DFT results

| Crystal | Space group | Case | Functional | Remark | Defect formation enthalpy ΔHf [eV] |
|---|---|---|---|---|---|
| SnCa4P | P4/mmm | neutral vacant P site, 24-atom cell, μi = μi(pure element) | PET-OMAD-S (machine-learned potential) | - | 3.65 |
| FeNbB4 | P6/mmm | neutral O at an interstitial site, 24-atom cell, μi = μi(pure element) | PBEsol | - | 3.68 |
| MgInBr3 | Pnma | neutral In-on-Mg antisite, 40-atom cell, from the pure elements | MACE-MPA-0 (machine-learned potential) | - | 2.63 |
| Mg14NiSn | P-6m2 | neutral Mg vacancy (next to 10 Mg and 2 Sn), 32-atom cell, from the pure elements | HSE06 | doubtful: it includes the strain energy of another functional's geometry | 0.79 |